{"formula": "amorphous SiO2 on amorphous InGaZnO4 (model 2)", "case": "In atom (bonded to 1 N at 2.10 Å and 4 O at 2.14 to 2.18 Å; bonded to the added N; 0.1 Å into the amorphous InGaZnO4 from the interface) at an O vacancy with added N (charge 0; spin moment 1 μB; 1.8 Å into the amorphous SiO2 from the interface) in a stack", "xc": "DFT-HSE06", "remark": "one small model of the interface", "ground-state In partial charge from intrinsic atomic orbitals [e]": 1.19}
{"formula": "amorphous Al2O3 on amorphous In3GaZn2O8", "case": "In atom (bonded to 5 O at 2.08 to 2.24 Å; 2.5 Å from the defect's centre; 7.0 Å into the amorphous In3GaZn2O8 from the other interface) at an O vacancy with added 2 H (charge +4; 6.8 Å into the amorphous In3GaZn2O8 from the interface) in a stack", "xc": "DFT-HSE06", "remark": "one small model of the interface; includes a wider rearrangement of the stack; an unsure alignment; the passivant doesn't stay bonded at the defect; the defect has rebonded away from its first site", "ground-state In partial charge from intrinsic atomic orbitals [e]": 1.19}